First-principles data

compound	symmetry	functional	result	expt.
chalcopyrite BeSnAs2	-	HSE	computed direct gap Eg^dir 1.51 eV	-
O7 Sb3 Ta1	No. 20	HSE	computed direct gap Eg^dir 2.14 eV; computed Eg (with SOC) 1.99 eV; crystal density 6.61 g cm⁻³; signed distance to the hull of all other phases (positive above) 165 meV/atom	-
Ba1 F1 Mg1 P1	No. 129	PBE0	computed direct gap Eg^dir 3.13 eV; crystal density 3.97 g cm⁻³; signed distance to the hull of all other phases (positive above) -19 meV/atom	-
LuBi(BO3)2	R-3	HSE	computed direct gap Eg^dir 5.35 eV; computed Eg (with SOC) 4.33 eV; crystal density 6.85 g cm⁻³; signed distance to the hull of all other phases (positive above) 18 meV/atom	-
F3 Ga4 Ge2 H1 O9	No. 7	HSE	computed direct gap Eg^dir 5.00 eV	-
PbZr3O7 (lead zirconium oxide)	No. 11	HSE	computed direct gap Eg^dir 4.57 eV; computed Eg (with SOC) 3.97 eV	-
Al1 Cd1 Sb1 Te1	No. 31	HSE	computed direct gap Eg^dir 1.83 eV; computed Eg (with SOC) 1.61 eV	-
Se1 Te2	No. 156	HSE	computed direct gap Eg^dir 0.83 eV	-
Li8NbO6 (lithium niobium oxide)	No. 2	HSE	computed direct gap Eg^dir 2.03 eV; computed Eg (with SOC) 1.95 eV	-
Ag2HgO2 (silver mercury oxide)	No. 96	HSE	computed direct gap Eg^dir 1.39 eV	-
cubic LaAlO3	Pm-3m	HSE	computed direct gap Eg^dir 5.03 eV; crystal density 6.59 g cm⁻³; signed distance to the hull of all other phases (positive above) -40 meV/atom	LaAlO3 (perovskite, R-3c): band gap 5.6 eV; LaAlO3 (rhombohedral perovskite, R-3c): density 6.51 g/cm³
BaTe2 (barium telluride)	No. 140	HSE	computed direct gap Eg^dir 1.95 eV; computed Eg (with SOC) 1.06 eV	-